Fe7Co (Pmmm), on the lattice of Fe7Pt / r²SCAN / net spin moment: 2.60 μB per atom
InAl$_{2}$P$_{2}$Sb (Imm2, #44) / HSE / lattice parameter along the a axis: 4.100 Å / b-axis lattice constant: 4.141 Å / c-axis lattice parameter: 17.50 Å / density: 3.940 g/cm^3 / average distance from each atom to its closest neighbor: 2.473 Å
Nb4Ag (I4/m), on the lattice of Mo4Ag / GGA-PBEsol / incompressibility: 260 GPa
Zn$_{4}$PbTe$_{5}$ (R-3m, #166) / HISS / theoretical band gap E$_{g}$: 0.00 eV